DFT results

compound; space group; system; theory; remark; result
tetragonal copper dialuminide (CuAl2); I4/mcm; S at a vacancy of Al near Al on Cu's site; RPBE; not checked against measurements; formation energy relative to that of S on Cu's site -0.40 eV
amorphous mixed oxide of indium, gallium and zinc in the atomic proportions 5:1:6; -; "O atom (bonded to 1 In and 2 Zn; 2.89 Å from the defect) at interstitial H (charge +1; as a hydroxyl; nearest metals In at 2.5 Å, In at 2.6 Å, In at 2.7 Å, Ga at 2.7 Å and Zn at 3.0 Å)"; HSE06 on r2SCAN geometries; "such values missed their lab check; a learned potential made the glass"; quadrupole coupling C_Q of ¹⁷O 4.84 MHz
adsorbate-free monoclinic HfO2(-111); -; recoil ejection of Hf from the surface, kick 25° from the outward normal at a random open azimuth to the Hf atom, which has 6 Hf-O bonds to the surface and lies 0.91 Å below the highest atom, 1.31 nm² cell at 0 K, one trajectory after a recoil of 28.91 eV, the departing fragment being the kicked atoms with any ligands that hung on them, less any that have broken away; r2SCAN molecular dynamics; may be off, as the trajectory didn't conserve energy well; "greatest force pulling the departing fragment back 9.63 eV/Å; rise of the departing fragment at the greatest force 2.91 Å"
Si2N2O; Cmc21; Bi on Si's site, charge -2, spin 1/2, about C1 symmetry, nucleus: O with 2 Si at 1.61 to 1.66 Å, 5.27 Å from the atom with the most spin; DFT-HSE06; this charge is never the stable one; net p spin on the atom (in its PAW sphere) 0.005 electrons
Rh(acac)(cod) adsorbed on Rh(111) precovered with 4.5 C2H5 per nm²; -; 1.57 nm² cell, acac: acetylacetonate, cod: 1,5-cyclooctadiene; RPBE//rev-vdW-DF2; "the same calculation in rev-vdW-DF2 missed its lab check on clean surfaces; it binds differently on the clean surface"; change in adsorption energy from the clean surface (positive if weaker) 0.83 eV
SiO2 on (11-20)-oriented SiC (4H polytype); -; "Si atom (bonded to 2 O at 1.62 to 1.79 Å and 2 C at 1.82 to 1.83 Å; 1.7 Å from the defect's centre; 0.8 Å into the 4H-SiC from the interface) at a C vacancy (charge +2; 0.8 Å into the 4H-SiC from the interface) in a stack"; PBEsol ΔSCF on HSE06 geometries; "atoms' shifts narrowly missed their lab check; one small model of the interface; atoms move off their sites; the frozen core made Si's shifts 12% too large in test molecules"; "core-level Si 2p binding-energy shift (relative to the mean line inside the 4H-SiC without the defect) 2.44 eV; initial-state part of the Si 2p shift (relative to the mean line inside the 4H-SiC without the defect) 1.97 eV; final-state (screening) part of the Si 2p shift (relative to the mean line inside the 4H-SiC without the defect) 0.47 eV"
isolated Mo atom on Ir(111) precovered with 1/4 monolayer of S; -; -; r2SCAN+rVV10; "this method missed its lab check on metal adatoms; the adatom is metastable, as it's lower once it enters or rearranges the surface; the added element's arrangement is assumed"; adsorption energy from the free atom (negative if bound) -4.540 eV
cubic tungsten (W); Im-3m; randomly distributed substitutional S on W sites, defect-to-lattice-site ratio 12.0:100; r2SCAN on PBEsol geometries; not fully relaxed; density of states at the Fermi level 0.49 states/(eV atom)